Simulation summary

We ran r²SCAN, Reuss's bound at 300 K on AlSbO4 [P2/c] and found that its Reuss bulk modulus at 300 K by r2SCAN is 212.6 GPa.